1. TiCu2 (space group Cmcm, No. 63), (100)-oriented surface, 11.8 Å slab: r2SCAN+D3(BJ)-ATM WF 4.87 eV